LDA gives cubic cobalt monosilicide (F4̄3m) (remark: doubtful: it includes the strain energy of another functional's geometry) an energy relative to the P213 phase of 1177 meV atom⁻¹.